Simulation summary

Compound	Symmetry	Theory	Unit-cell parameter a [Å]	c lattice constant [Å]	Mass density [g/cm^3]	⟨dNN⟩ [Å]	Shortest Ga nearest-neighbor distance [Å]
Hf2GaC	P63/mmc	r²SCAN	3.279	13.92	11.24	2.432	2.929